| Formula | System | Functional | Initial-state Bader charge of Ga (no core hole) [e] | net Bader charge of the core-ionized gallium atom, core-hole charge included [e] |
|---|---|---|---|---|
| clean GaAs(110) surface | surface Ga atom (bonded to 3 As, and to C of the adsorbate; 0.3 Å below the adsorbate-free surface's top heavy atom) beside intact adsorbed AlMe3, coverage 0.74 × 10¹⁴ cm⁻² | r2SCAN on r2SCAN+rVV10 geometries | 0.83 | 0.80 |